Calculated properties

At the LDA level, a neutral Zr-on-Al antisite (Zr_Al) in AlTiZrSc in P4/nmm, tetragonal (32-site supercell, all Δμ = 0 relative to the elemental phases) (remark: doubtful: it includes the strain energy of another functional's geometry) shows a formation enthalpy of 1.40 eV. According to PBEsol, Hf2TiTaN in P4/mmm has a DOS near E_F (about ±0.4 eV) of 0.744 states/eV per atom. According to PBEsol+DMFT, Ti3AlO in Cmcm has a largest paramagnetic-state d-shell local moment at long times of 0.175 μ_B, a largest instantaneous d-electron local moment of 1.631 μ_B and a mass enhancement m*/m of 1.245. According to r2SCAN, the (100) surface of RhNi in I41/amd (7.2 Å film) (remark: doubtful: it includes the strain energy of another functional's geometry) has a surface energy γ of 2.57 J/m2.